DFT results

We ran optB88-vdW//rev-vdW-DF2 on HI adsorbed on the Si-terminated (112) surface of tetragonal WSi₂ (remark: the same calculation in rev-vdW-DF2 missed its lab check; some starts fell apart, so it may be short-lived) and found that its adsorption energy (negative if bound) is -0.37 eV.

We ran DFT-r2SCAN on Pt on N's site in ZrN in Fm-3m (rich limits set by the pure elements or spontaneous vacancies, ignoring other compounds) (remark: not checked against measurements) and found that its solution energy (Zr-rich, Pt from bulk Pt) is 2.20 eV and its solution energy (N-rich, Pt from bulk Pt) is 4.41 eV.

When the aqueous cleavage of the Si-Br bond of Si(SiH3)3-Br (a cluster model of silicon after a halogen's etch) by water (helped by H3PO4) (3 further explicit waters, etchant at 1 mol/L, associative path) is calculated with ωB97M-V/SMD//B3LYP-D4 (remark: this method missed its lab check; rough, as its top isn't a saddle), the gas-phase electronic part of the Gibbs energy barrier at 25 °C is -43.9 kJ/mol, the continuum solvation part of the Gibbs energy barrier at 25 °C is 22.7 kJ/mol, the zero-point part of the Gibbs energy barrier at 25 °C is 4.9 kJ/mol, the thermal enthalpy part of the Gibbs energy barrier at 25 °C is 2.4 kJ/mol and the entropic (-TΔS) part of the Gibbs energy barrier at 25 °C is 51.7 kJ/mol.

We ran ωB97M-V//ωB97X-D3(BJ) on the gas-phase dissociation SiCl2(NCO) → SiCl2 + NCO (remark: not checked against measurements) and found that its bond dissociation energy at 0 K is 2.98 eV.

We ran RPBE//r²SCAN+rVV10 on the reaction Si2H5* → SiH* + SiH4(g) (elimination from an adsorbed fragment; the group's SiH3 leaves with one of its own H atoms) at two bonded surface atoms (Ge-Si2H5 and Ge-H) on otherwise H-covered Ge(110) (1.36 nm² cell) (remark: not checked against measurements) and found that its activation barrier is 1.60 eV, its reverse barrier (from the adsorbed products) is 0.05 eV and its overall barrier (largest rise from any state to a later one, desorption included) is 1.60 eV.

When a single substitutional Sn impurity in the surface plane of Rh(110) is calculated with BEEF-vdW on rescaled rev-vdW-DF2 geometries (remark: the same calculation in rev-vdW-DF2 missed its lab check on pure metals; reference state: run without spin, though it may be magnetic), the segregation energy (from the like site 5.2 Å deep, negative if this site is favored) is -1.51 eV.

When a free-standing 1.13 nm thick (110) film of MoSi2 in I4/mmm (5 atomic layers, 300 K, current along [1-10]) is calculated with DFT-r2SCAN (remark: not checked against measurements), the ballistic conductance per width (Fermi level shifted by -0.2 eV) is 4.26 G₀/nm, the ballistic conductance per width (Fermi level shifted by -0.1 eV) is 4.65 G₀/nm, the ballistic conductance per width (Fermi level shifted by +0.1 eV) is 6.25 G₀/nm and the ballistic conductance per width (Fermi level shifted by +0.2 eV) is 7.86 G₀/nm.

When the reaction N-H* + SiH2Cl2 → N-SiH2Cl* + HCl (first ligand exchange) on β-Si₃N₄(0001) with mixed NH₂ (6.0 per nm²) and NH (6.0 per nm²) termination (1.50 nm² simulation cell) is calculated with transition-state theory on RPBE//r²SCAN+rVV10 (remark: r2SCAN+rVV10 missed its lab check on barriers; the products lie above the transition state; the saddle may be that of another motion), the log10 of the rate of crossing the barrier in s⁻¹ (from the gas at 1 Torr, per free site, 100 °C) is -12.2, the log10 of the rate of crossing the barrier in s⁻¹ (from the gas at 1 Torr, per free site, 200 °C) is -9.7, the log10 of the rate of crossing the barrier in s⁻¹ (from the gas at 1 Torr, per free site, 300 °C) is -8.0 and the log10 of the rate of crossing the barrier in s⁻¹ (from the gas at 1 Torr, per free site, 400 °C) is -6.8.